Computed values

rhombohedral Zr5C3As2 (space group R-3m) / DFT (PBEsol) / magnetic moment 0.00 μ_B/atom
rhombohedral YAsO3 (space group R3m) / DFT (r2SCAN) / B_0 74 GPa